## PaP2 in No. 129, point defect W_Pa, 1 in 8
HSE06 results
remark: doubtful: it includes the strain energy of another functional's geometry
substitution energy E_sub: 4.33 eV

## Ta2Mo in No. 12, point defect Fe_Mo, 1 in 12
r2SCAN results
substitution energy E_sub: 0.88 eV

## TaTi3Si2Ge2 in No. 25, point defect Mo_Ta, 1 in 4
rev-vdW-DF2 results
remark: doubtful: it includes the strain energy of another functional's geometry
substitution energy E_sub: 0.34 eV

## NbS2H, point defect Te_S in a sheet, 1 in 18
PBEsol results
substitution energy E_sub: 0.86 eV